* clean AlN(10-10), surface N atom (bonded to 3 Al; level with the surface's top heavy atom; one of 6 alike): r2SCAN+rVV10 N-Al bond length (min) 1.76 Å, maximum N–Al bond length 1.83 Å